DFT results

PBEsol+D3(BJ) predicts that B₄AlNSb₄ (R3m, rhombohedral) (remark: doubtful: it includes the strain energy of another functional's geometry) has a formation energy per atom of 0.2 eV per atom.